First-principles data

compound; symmetry; functional; DOS at E_F [per eV per atom]
hexagonal HfCoGa; P-62m; r²SCAN; 0.58
MoPd4Pt; P2/m; r²SCAN; 0.87